Task: estimate the r2SCAN+rVV10//rev-vdW-DF2 result for N2H4 on F-precovered Rh(111) (11.9 F/nm²) (surface cell area 1.01 nm²) (remark: the same calculation in rev-vdW-DF2 missed its lab check on clean surfaces; the slab's lower magnetic state isn't used).
Answer: adsorption energy (negative if bound) -3.52 eV and change in adsorption energy from the clean surface (positive if weaker) -1.76 eV